DFT results

Within DFT-r2SCAN, interstitial Rh in zinc-blende GaAs (F-43m) (in its lowest form at each charge) is found to have a P_min (q = 0), lowest principal value of the elastic dipole tensor P_ij (P > 0 for expansion) of 1.8 eV, a P_2 (q = 0), elastic dipole tensor eigenvalue with P_1 ≤ P_2 ≤ P_3 (positive for expansion) of 4.2 eV and a largest eigenvalue of the defect force-dipole tensor at charge 0 (positive when the defect expands the lattice) of 8.0 eV.